First-principles data

Calculations on the etch step (*Si)2SiF2 + HF(g) + HF(g) → (*Si)SiF3 + *SiH + HF(g) (HF breaking the Si-Si back bond, with a second HF as the proton's relay; once the site has reacted with 1 HF) on Si(111):H with one H per top Si (in-plane supercell area: 1.15 nm2) with transition-state theory on r2SCAN+rVV10 (remark: this method missed its lab check on barriers) yield a log10 of the rate constant of crossing the barrier in s⁻¹ (from the adsorbed state, 25 °C) of -8.6, a log10 of the rate constant of crossing the barrier in s⁻¹ (from the adsorbed state, 250 °C) of 0.3 and a log10 of the rate constant of crossing the barrier in s⁻¹ (from the adsorbed state, 600 °C) of 5.1.
Calculations on a C atom (bonded to 3 H and C) of intact adsorbed HNEtMe on pristine NiAl (110) facet (θ = 1.08 nm⁻²) with r2SCAN+rVV10 yield a bond length C-H of 1.09 Å, a bond length C-C of 1.52 Å and a height above the adsorbate-free surface's top heavy atom of 4.4 Å.
Calculations on bis(ethylcyclopentadienyl)ruthenium adsorbed on a full inhibitor layer of acetylacetone (enol) (bound by Hacac + OH* → C5H7O2* + H2O; 3.6 per nm²), less one molecule per cell, on amorphous Al₂O₃ with 7.2 OH per 100 Å² of surface (1.11 nm² periodic slab model) with rev-vdW-DF2//r2SCAN+rVV10 (remark: not checked against measurements; one patch of a glass that a learned potential made; the slab has a lower form) yield a molecular adsorption energy (negative if bound) of -0.65 eV.
With PBE0-D3(BJ), we obtain for gaseous W(PF3)5 a shortest W-P distance (centre to ligand) of 2.235 Å, a longest W-P distance (centre to ligand) of 2.340 Å, an intrinsic atomic orbital charge on the central W of -0.65 e and a Bader charge on the central W of 0.74 e.
Calculations on CHCHCHC adsorbed on Al/Sc-terminated Al3Sc(111) with rev-vdW-DF2 yield a net Bader charge on the adsorbate of -2.94 e, a work function change on adsorption (one adsorbate per 1.16 nm²) of -0.17 eV and a highest harmonic wavenumber of the adsorbate of 3019 cm-1.
Calculations on an interstitial Cu atom in B3 aluminum arsenide (1E20 defects/cc, defect charge +1, free-carrier scattering off) with r2SCAN + T-matrix and Boltzmann transport (remark: this method missed its lab check on dopants that give free carriers; the defect's scattering is probably a little low) yield a lattice thermal conductivity at 300 K (free paths limited by boundaries to 20 nm) of 6.78 W/(m K), a lattice thermal conductivity at 300 K (free paths limited by boundaries to 100 nm) of 13.5 W/(m K) and a lattice thermal conductivity at 300 K (free paths limited by boundaries to 1000 nm) of 22.3 W/(m K).
Calculations on H diffusing interstitially in ditantalum nitride (Ta₂N) (space group P3̄1m) (quantum tunneling not included, direction of highest diffusivity, lying in the (001) plane, H₂ pressure of 1 bar, extrapolated from the dilute limit neglecting compound formation) with PBEsol + harmonic transition-state theory on rescaled r2SCAN geometries and vibrations (remark: not checked against measurements; reaching this path from the most stable site may cost more) yield a log10 of the permeability in atoms/(m s) (100 °C) of 10.0, a log10 of the permeability in atoms/(m s) (400 °C) of 13.9 and a log10 of the permeability in atoms/(m s) (800 °C) of 15.7.
With r2SCAN, we obtain for an O atom (neighbours Zn at 1.96 Å (which has 4 O), In at 2.10 Å (4 O), In at 2.28 Å (5 O), In at 2.33 Å (5 O); 2.72 Å from the defect) at an O vacancy (charge +1; the missing O was bonded to 4 In; nearest metals In at 2.2 Å, In at 2.3 Å, In at 2.5 Å, In at 2.5 Å and Ga at 3.5 Å) in a-InGaZnO₄ (low density, 5.53 g/cc) (remark: a learned potential made the glass; this form is never the stable one in HSE06) a net s spin on the atom (in its PAW sphere) of 0.006 electrons and a net p spin on the atom (in its PAW sphere) of 0.048 electrons.
With r2SCAN+rVV10 on rescaled rev-vdW-DF2 geometries, we obtain for the Mo_Si defect in the topmost plane of the Si-terminated (021) surface of ZrSi₂ (axes c < a < b) (remark: the same calculation in rev-vdW-DF2 missed its lab check on pure metals) a substitution energy (Mo taken from solid Mo, Si returned to solid Si) of 2.88 eV and a segregation energy (from the like site 5.6 Å deep, negative if this site is favored) of 0.84 eV.
With r2SCAN+rVV10, we obtain for untwisted double-layer MoSe₂ with staggered AbA BcB stacking order (under -2% biaxial strain, stacking listed bottom to top, anions in uppercase) (remark: not checked against measurements) an electron transfer from the lower layer to the upper of 1.21 ×10¹² cm⁻².
With ωB97X-D3(BJ), we obtain for gaseous SiH2FI⁺ (doublet, cation of: fluoroiodosilane) a Hirshfeld charge on the Si atom of 0.56 e, a Hirshfeld charge on each H atom of 0.00 e, a Hirshfeld charge on the F atom of -0.14 e, a Hirshfeld charge on the I atom of 0.58 e, a Hirshfeld spin population on the Si atom of 0.03 and a Hirshfeld spin population on each H atom of 0.01.
Calculations on MnP-type zirconium monotelluride (relaxed using the r2SCAN functional, b the shortest axis and a the longest) with r2SCAN + spin-orbit coupling + Boltzmann transport with a constant relaxation time (remark: the same calculation in r2SCAN missed its lab check on Hall coefficients for a constant mean free path) yield an ordinary weak-field Hall coefficient at 295 K (negative if electron-like) (field along a) of -16.8 ×10⁻¹⁰ m³/C, an ordinary weak-field Hall coefficient at 295 K (negative if electron-like) (field along b) of 15.9 ×10⁻¹⁰ m³/C, an ordinary weak-field Hall coefficient at 295 K (negative if electron-like) (field along c) of -18.2 ×10⁻¹⁰ m³/C and an ordinary weak-field Hall coefficient at 295 K (negative if electron-like) (averaged over directions) of -6.33 ×10⁻¹⁰ m³/C.
With RPBE + a wind-force scattering model, we obtain for the jump of one host Si atom into a neighboring Si vacancy in VSi2 (space group P6222) (2.47 Å jump with fractional vector 0.33, 0.16, 0.33) (remark: the same calculation in r2SCAN missed its lab check; its sign is often wrong in transition metals) an electron-wind coefficient K, the wind's effective charge times the resistivity (negative if pushed along the electron flow) (current along the jump) of -50 μΩ cm.
Calculations on a Cl atom (in BCl2; bonded to B) of reacted BCl3 (split into BCl2 (on Co and Si) and Cl (on Co and Si)) on (111)-oriented CoSi₂ with a bare surface ending in the atomic planes Si, Co, Si (θ = 0.91 nm⁻²) with RPBE ΔSCF on r2SCAN+rVV10 geometries (remark: its lab check passed, but had no case like this; other products may be lower) yield a core-level Cl 2p3/2 binding energy (from the Fermi level, calibrated to one measured line) of 199.02 eV.
With transition-state theory on r2SCAN+rVV10, we obtain for the reaction O-H* + TaCl5 → O-TaCl4* + HCl at a full inhibitor layer of (dimethylamino)trimethylsilane (bound by SiMe3(NMe2) + H* → SiC3H9* + C2H7N; 0.7 per nm²) on amorphous SiO₂ with a methylated surface, used as a model of SiOCH, having 2.8 Si-CH₃ and 1.4 OH per square nanometer (supercell area 1.45 nm², p_gas = 10 Pa) (remark: not checked against measurements; one patch of a glass that a learned potential made; the slab may have a lower form; with estimated vibrations) a log10 of the prefactor of the reaction from the adsorbed state in s⁻¹ (400 °C) of 12.2 and a log10 of the rate constant of the reaction from the adsorbed state in s⁻¹ (400 °C) of -1.7.
Calculations on the cyclopentadiene/Mo(110) adsorption system with rev-vdW-DF2 (remark: this method missed its lab check) yield an adsorption energy (negative if bound) of -2.52 eV and a formation energy (against CH4(g) and H2(g)) of 3.48 eV.